[r2SCAN] CN5V6 [P2/m], (001)-plane biaxial strain: +1%: DOS near EF (about ±0.4 eV) = 0.787 states/eV per atom, strain energy = 3.220 meV per atom, mean in-plane stress σ∥ (positive = tensile) = 5.855 GPa
[PBEsol] Ir3O8Ti [C2/m], pressure: 2.5 GPa: DOS near EF (about ±0.4 eV) = 0.406 states/eV per atom
[PBE] ordered Ta0.5Nb0.5Al5 [P312], (0001)-plane biaxial strain: +1.5% (remark: doubtful): DOS near EF (about ±0.4 eV) = 0.473 states/eV per atom
[PBEsol] CHf5MoN5 [P3m1], pressure: 8 GPa: DOS near EF (about ±0.4 eV) = 0.354 states/eV per atom